Crystal	System	Method	Remark	Result
P2O5-SiO2 glass with an atomic ratio Si:P of 8:1 (model composition Si32P4O74)	reaction P-O + H2O → P-OH + H-O of one molecule with one P-O bond, at one 1.57 Å bond picked as typical, with the attacked P bonded to 4 O, and the leaving O to 1 P and 1 Si at an angle of 132° to the bond, before the molecule comes	r2SCAN+rVV10	the glass is a bond-switching model	Bader charge of the attacked P 3.76 e; Bader charge of the leaving O -1.59 e
BPSG (Si28B6P4O75 model, Si:B:P = 14:3:2)	reaction P-O + HF → P-F + H-O of one molecule with one P-O bond, one typical site, bond length 1.56 Å, attacked P bound to 4 O, leaving O bound to 1 P and 1 Si with a bond angle of 134°, in the transition state	r2SCAN+rVV10	the glass is a bond-switching model; the highest of 2 saddles; the H passes by way of another atom; a higher saddle may lie on the way	Bader charge of the attacked P 3.77 e; Bader charge of the leaving O -1.50 e; Bader charge of the molecule's F -0.82 e; Bader charge of the transferred H 0.67 e